{"compound": "Zr3Ti3GaSb2", "space_group": "P-62m", "system": "Bi substituting for Sb, 1 in 6", "method": "HSE06", "density of states N(E) averaged over approximately E_F ± 0.4 eV [states/eV per atom]": 0.280}
{"compound": "monoclinic ordered Cd0.8Mg0.2S0.6Te0.2Se0.2", "space_group": "Cm, #8", "method": "PBEsol", "CBM effective mass [mₑ]": 0.11}
{"compound": "Sc2Mn2CSi2", "space_group": "I4/mmm", "method": "PBEsol+DMFT", "largest screened d-shell local moment in the paramagnetic phase [μ_B]": 0.597, "maximum short-time (τ = 0) d-shell moment [μ_B]": 1.972}
{"compound": "tetragonal In5PdZr", "space_group": "P4/mmm, #123", "system": "Pt on the Pd site, 1 in 4", "method": "r2SCAN", "energy of substitution [eV]": -0.14}
{"compound": "rhombohedral CdS7Zn6", "space_group": "R3m, #160", "method": "HSE06", "computed maximum bandgap in the neighbourhood of the Fermi energy [eV]": 2.776, "computed occupied-unoccupied gap [eV]": 2.776}
{"compound": "SrAu2P", "space_group": "I-4m2", "method": "BEEF-vdW", "bulk elastic modulus [GPa]": 61}
{"compound": "monoclinic ordered Si0.5Ge0.5SSe", "space_group": "P2_1, #4", "method": "HSE12", "remark": "doubtful: it includes the strain energy of another functional's geometry", "excess enthalpy over a mechanical mixture of P21/c SiSSe and P21/c GeSSe [meV/atom]": -0.807}
{"compound": "Rb2NbCl6", "space_group": "Fm-3m", "system": "V substituting for Nb, 1 in 4", "method": "r2SCAN+D3(BJ)", "remark": "doubtful: the run may have ended in a false, metastable or unconverged electronic or spin state", "energy of substitution [eV]": -0.95}
{"compound": "Al2BAs3", "space_group": "Imm2", "system": "(100) surface, 11.2 Å film", "method": "PBEsol", "surface energy [J m⁻²]": 0.75}
{"compound": "rhombohedral CrFrSe2", "space_group": "R3m, #160", "method": "HSE06", "remark": "doubtful: it includes the strain energy of another functional's geometry", "ΔH_f [eV per atom]": -0.97}
{"compound": "monoclinic ordered MgZr0.5Ti0.5N2", "space_group": "P2/m, #10", "system": "neutral Zr vacancy, 48-atom cell", "method": "r2SCAN0", "computed occupied-unoccupied gap [eV]": 0.000, "net spin magnetisation per cell [μ_B]": 2, "max. atomic spin moment m_s [μ_B]": 0.550}
{"compound": "tetragonal FeNi12Pt3", "space_group": "I4/mmm, #139", "system": "neutral Pt vacancy (site 2 of 2), 32-atom cell, from the pure elements", "method": "MACE-MPA-0 (machine-learned potential)", "formation enthalpy [eV]": 1.84}
{"compound": "monoclinic Bi4Cl4S3Se", "space_group": "Pm, #6", "method": "r2SCAN+D3(BJ)", "remark": "doubtful: the cell and its end members may not have kept one structure", "excess enthalpy over a mechanical mixture of Pnma BiSCl and Pnma BiSeCl [meV/atom]": 3.910}
{"compound": "La4PtSeTe2", "space_group": "Imma", "method": "PET-MAD-S 1.6 (machine-learned potential)", "ΔH_f [eV per atom]": -1.81}
{"compound": "CoNiInSb", "space_group": "P21", "system": "(100) surface, 4.9 Å film", "method": "r2SCAN", "vacuum work function [eV]": 4.46}
{"compound": "monoclinic Au7CuIn2Sb2", "space_group": "C2/m, #12", "system": "neutral native Cu interstitial, 24-atom cell, from the pure elements", "method": "HSE06", "remark": "doubtful: it includes the strain energy of another functional's geometry", "formation enthalpy [eV]": 0.04}
{"compound": "orthorhombic Nb10OSe3", "space_group": "Amm2, #38", "method": "rVV10", "volume per atom [Å³/atom]": 18.9}
{"compound": "tetragonal PtRhScY", "space_group": "P4mm, #99", "system": "neutral Sc vacancy, 32-atom cell, from the pure elements", "method": "r2SCAN", "formation enthalpy [eV]": 3.32}
{"compound": "triclinic Ag3C4CuN4O4", "space_group": "P-1, #2", "method": "TM", "remark": "doubtful", "hole effective mass (harmonic mean over directions) [mₑ]": 1.038}
{"compound": "monoclinic Br2H2O2PbSr", "space_group": "Cm, #8", "method": "MACE-MPA-0 (machine-learned potential)", "ΔH_f [eV per atom]": -1.70}
{"compound": "tetragonal Co5Rh4", "space_group": "I4/mmm, #139", "system": "Zn on the Co site (next to 8 Co and 4 Rh), 1 in 15", "method": "r2SCAN+rVV10", "density of states N(E) averaged over approximately E_F ± 0.4 eV [states/eV per atom]": 0.913, "DOS spin polarization near E_F [%]": -43.40, "net spin magnetisation per cell [μ_B]": 38.81, "max. atomic spin moment m_s [μ_B]": 2.143}
{"compound": "rhombohedral Mo3Ti2", "space_group": "R-3m, #166", "method": "HSE06", "remark": "doubtful: it includes the strain energy of another functional's geometry", "ΔH_f [eV per atom]": -0.11}
{"compound": "hexagonal Al3CuHf3Ir2", "space_group": "P-62m, #189", "method": "PBEsol", "lowest optical phonon frequency at Γ (imaginary shown as negative) [1/cm]": 100.6}
{"compound": "tetragonal AcNaPb2S4", "space_group": "I4/mmm, #139", "system": "(100) surface, 8.9 Å film", "method": "PBEsol", "computed direct band gap [eV]": 1.091}